{"formula": "GaBP2", "sg": "P-4m2, no. 115", "xc": "DFT-PBEsol", "unit cell dimension a [Å]": 3.472, "length of lattice vector c [Å]": 5.133, "crystallographic density Dx [g cm⁻³]": 3.823, "average nearest-neighbor distance ⟨dNN⟩ [Å]": 2.103, "shortest B nearest-neighbour distance [Å]": 2.041, "longest B–neighbour distance in the first coordination sphere [Å]": 2.041}